Calculated properties

According to r²SCAN+rVV10, the BN/PdS₂ vdW heterojunction has a binding energy of 15.9 meV/Å², a spacing of 3.28 Å and an interface dipole of -0.183 eV. According to r²SCAN+rVV10, the GaGeTe/WTe₂ vdW heterojunction has a binding energy of 14.7 meV/Å², a spacing of 3.92 Å and an interface dipole of 0.00891 eV. According to r²SCAN+rVV10, the ZrNBr/SnS vdW heterojunction has a binding energy of 14.6 meV/Å², a spacing of 3.51 Å and an interface dipole of -0.0944 eV. At the r²SCAN+rVV10 level, the MoSe₂/WSeTe vdW heterojunction shows a binding energy of 17.8 meV/Å², a spacing of 3.73 Å and an interface dipole of 0.124 eV.